Task: estimate the a learned potential result for Si<sub>0.35</sub>Mg<sub>0.29</sub>Ta<sub>0.24</sub>Al<sub>0.12</sub>O<sub>1.77</sub> glass.
Answer: mass per unit volume 4.105 g/cc, atomic density 74.53 atoms/nm³ and mean coordination of the cations 4.673

Task: estimate the r2SCAN+rVV10 result for Ti<sub>0.69</sub>Nb<sub>0.19</sub>Bi<sub>0.12</sub>O<sub>2.03</sub> glass (remark: a learned potential made the glass).
Answer: density (d) 4.828 g/cc, tensile modulus 107 GPa, average cation coordination 5.75, average nearest-neighbor bond length 2.009 Å and ΔE<sub>form</sub> -3.01 eV/atom

Task: estimate the r2SCAN+rVV10 result for Ti<sub>0.69</sub>Bi<sub>0.26</sub>La<sub>0.05</sub>O<sub>1.85</sub> glass (remark: a learned potential made the glass).
Answer: density (d) 5.511 g/cc, tensile modulus 91.1 GPa, average cation coordination 5.77, average nearest-neighbor bond length 2.087 Å and ΔE<sub>form</sub> -2.89 eV/atom

Q: What does r2SCAN+rVV10 give for Ti<sub>0.5</sub>Ta<sub>0.3</sub>Zr<sub>0.2</sub>O<sub>2.15</sub> glass (remark: a learned potential made the glass)?
A: The density (d) is 5.623 g/cc, the tensile modulus is 107 GPa, the average cation coordination is 5.83, the average nearest-neighbor bond length is 1.992 Å and the ΔE<sub>form</sub> is -3.27 eV/atom.

Q: What does r2SCAN+rVV10 give for Mg<sub>0.38</sub>B<sub>0.31</sub>Si<sub>0.31</sub>O<sub>1.47</sub> glass (remark: a learned potential made the glass)?
A: The density (d) is 2.562 g/cc, the tensile modulus is 79.2 GPa, the average cation coordination is 4.07, the average nearest-neighbor bond length is 1.761 Å and the ΔE<sub>form</sub> is -2.84 eV/atom.

Q: What does r2SCAN give for Ta<sub>0.5</sub>Si<sub>0.37</sub>Mo<sub>0.13</sub> glass (remark: a learned potential made the glass)?
A: The density (d) is 11.72 g/cc, the mean coordination number (MCN) is 12.1, the average nearest-neighbor bond length is 2.848 Å and the ΔE<sub>form</sub> is -0.254 eV/atom.

Q: What does a learned potential give for germanium-sulfur glass (40 at.% Ge and 60 at.% S)?
A: The mass per unit volume is 3.067 g/cc, the atomic density is 38.25 atoms/nm³ and the average CN is 2.741.

Q: What does r2SCAN give for Ta<sub>0.5</sub>Si<sub>0.37</sub>Hf<sub>0.13</sub> glass (remark: a learned potential made the glass)?
A: The density (d) is 12.18 g/cc, the mean coordination number (MCN) is 11.9, the average nearest-neighbor bond length is 2.886 Å and the ΔE<sub>form</sub> is -0.326 eV/atom.

Q: What does r2SCAN+rVV10 give for Ti<sub>0.43</sub>Ge<sub>0.3</sub>Al<sub>0.27</sub>O<sub>1.86</sub> glass (remark: a learned potential made the glass)?
A: The density (d) is 3.767 g/cc, the tensile modulus is 96.3 GPa, the average cation coordination is 4.81, the average nearest-neighbor bond length is 1.853 Å and the ΔE<sub>form</sub> is -2.76 eV/atom.

Task: estimate the r2SCAN result for Fe<sub>0.67</sub>B<sub>0.27</sub>Co<sub>0.06</sub> glass (remark: a learned potential made the glass).
Answer: density (d) 7.295 g/cc, mean coordination number (MCN) 12.1, average nearest-neighbor bond length 2.429 Å and ΔE<sub>form</sub> -0.0168 eV/atom

Task: estimate the r2SCAN+rVV10 result for amorphous Hf76Si17Al7 oxide (remark: a learned potential made the glass).
Answer: density (d) 7.814 g/cc, tensile modulus 131 GPa, average cation coordination 5.75, average nearest-neighbor bond length 2.030 Å and ΔE<sub>form</sub> -3.54 eV/atom

Q: What does r2SCAN give for Fe<sub>0.45</sub>B<sub>0.3</sub>Co<sub>0.25</sub> glass (remark: a learned potential made the glass)?
A: The density (d) is 7.460 g/cc, the mean coordination number (MCN) is 11.8, the average nearest-neighbor bond length is 2.387 Å and the ΔE<sub>form</sub> is -0.0307 eV/atom.